Calculated properties

We ran r2SCAN on polar orthorhombic (Pca21) ZrO2 with In on 6.25% of the cation sites and Ta on 6.25% of the cation sites (stress-free, one quasi-random Zr28In2Ta2O64 cell) (remark: not checked against measurements) and found that its cell length a is 5.286 Å, its lattice parameter b is 5.063 Å and its c-axis length is 5.095 Å.
When In-doped wurtzite GaN with In on 8.33% of cation sites ((0001) film at +2% biaxial strain, one quasi-random Ga44In4N48 cell) is calculated with PBEsol (remark: not checked against measurements), the cell length a is 3.276 Å and the c-axis length is 5.175 Å.
We ran r2SCAN on orthorhombic Ni2Ge (Pnma, orthorhombic) (axes b < a < c) and found that its cell length a is 5.093 Å, its b is 3.788 Å and its unit cell dimension c is 7.186 Å.
When cubic ScNi (Pm-3m, cubic) is calculated with r2SCAN, the cell length a is 3.1468 Å. In experiments on it, a = 3.171 Å (CsCl type).
We ran r2SCAN on Ru and found that its cell length a is 2.7041 Å and its unit cell dimension c is 4.2623 Å. In the lab, it shows a = 2.699, c = 4.273 Å (hcp).
We ran LDA on (Mg, Zr)-codoped w-Al0.75Sc0.25N with Mg on 8.33% and Zr on 8.33% of cation sites (stress-free, one quasi-random Al28Sc12Zr4Mg4N48 cell) (remark: not checked against measurements) and found that its cell length a is 3.289 Å and its c-axis length is 4.900 Å.
We ran r2SCAN on Y-doped zinc-blende AlN (41.7% of cations replaced) (stress-free, one quasi-random Al28Y20N48 cell) (remark: not checked against measurements) and found that its cell length a is 4.727 Å.
We ran LDA on polar orthorhombic (Pca21) ZrO2 with Ce on 6.25% of the cation sites ((111) film at +2% biaxial strain, one quasi-random Zr30Ce2O64 cell) (remark: not checked against measurements) and found that its cell length a is 5.271 Å, its lattice parameter b is 5.088 Å and its c-axis length is 5.092 Å.